First-principles data

amorphous InGaZnO$_{4}$, O atom (neighbours Ga at 1.85 Å (which has 4 O), Zn at 2.05 Å (5 O), In at 2.16 Å (5 O), Zn at 2.23 Å (4 O)), pristine, quenched model 4, 1 eV broadening, energies calibrated against the measured ZnO peak; r2SCAN with half a core hole (remark: such values missed their lab check; a learned potential made the glass); rising-edge energy at 0.25 Mb in the O K-edge absorption spectrum 532.17 eV; center of gravity of the O K-edge absorption from 528 to 548 eV 538.58 eV; photon energy of the 1st of 2 absorption maxima at the oxygen K edge 535.3 eV; E$_{peak}$ (O K-edge XAS, 2nd of 2 peaks) 542.5 eV